First-principles data

DFT (r2SCAN) run on Zr4GaSb (P4/mcc) finished: interband contribution to ε_2 at 3 eV = 14, interband contribution to ε_2 at 5 eV = 9.5
DFT (r2SCAN) run on alpha-MoB2 (P6/mmm) finished: interband contribution to ε_2 at 0.5 eV = 41, interband contribution to ε_2 at 0.75 eV = 65, interband contribution to ε_2 at 1 eV = 44, interband contribution to ε_2 at 1.25 eV = 41, interband contribution to ε_2 at 1.5 eV = 38, interband contribution to ε_2 at 2 eV = 26
DFT (r2SCAN) run on Rh₅In₇ (I4mm) finished: interband contribution to ε_2 at 0.5 eV = 101, interband contribution to ε_2 at 0.75 eV = 58, interband contribution to ε_2 at 1 eV = 36, interband contribution to ε_2 at 1.25 eV = 28, interband contribution to ε_2 at 1.5 eV = 24, interband contribution to ε_2 at 2 eV = 17
DFT (r2SCAN) run on Ta8N (P42/mnm) finished: interband contribution to ε_2 at 3 eV = 14, interband contribution to ε_2 at 5 eV = 14